First-principles data

AlPt₂Li (P2₁, monoclinic) by r²SCAN → magnetic moment per atom 0.0 Bohr magnetons per atom
Pd₁₃Co₂Zr₅ (P4/m, tetragonal) by r²SCAN → density 10.42 g/cc, signed distance to the hull of all other phases (positive above) 65 meV atom⁻¹, cohesive energy (E_coh) 5.26 eV/atom, N(E_F) 0.23 per eV per atom
BeGeO₃(023) surface (Cmcm, orthorhombic) by r²SCAN → surface energy per unit area 0.5 J/m^2
Mg₁₀Si₃O₁₄F₄ (Pnnm, orthorhombic) by r²SCAN → density 3.44 g/cc, signed distance to the hull of all other phases (positive above) 36 meV atom⁻¹, cohesive energy (E_coh) 5.59 eV/atom
BiSbS₃ (R3m, rhombohedral) by r²SCAN+rVV10 → vacuum level offset ΔE_vac between the two sides of an isolated layer 0.11 eV
BaPbCr2O5 (P21/m) by r²SCAN+U → density 7.11 g/cc, signed distance to the hull of all other phases (positive above) 133 meV atom⁻¹
AlGaNiS₄ (Imma, orthorhombic) by r²SCAN+rVV10 → density 3.87 g/cc, cohesive energy (E_coh) 4.34 eV/atom
NiSi₂S₅ (P6₃/mmc, hexagonal) by r²SCAN+rVV10 → magnetic moment per atom 0.0 Bohr magnetons per atom